Calculated properties

| compound | case | method | remark | minimum adsorbate–surface I–Al distance [angstrom] |
|---|---|---|---|---|
| I atom on Al-terminated θ-CuAl2 (001) in the presence of 19.2 adsorbed H per nm² | slab cell with a surface area of 1.46 nm² | rev-vdW-DF2 | the layer rearranges into a higher form than its reference, and a lower one may exist | 2.72 |